{"formula": "the reaction NH3* + Cl* → NH2* + HCl* on Mo(110)", "xc": "rev-vdW-DF2", "remark": "not checked against measurements", "ΔrE for separately adsorbed species [eV]": 1.66}
{"formula": "otherwise H-terminated Si(001)-(2×1)", "case": "reaction Cl* + H* → HCl(g) (recombinative desorption) at the two atoms of one dimer (Si-Cl and Sn-H), surface cell area 2.36 nm²", "xc": "r2SCAN+rVV10", "remark": "not checked against measurements", "net reaction energy to the desorbed, separated products [eV]": 2.33, "reaction energy to the adsorbed products, before desorption [eV]": 2.00, "energy cost of desorbing the gaseous product from the surface [eV]": 0.32}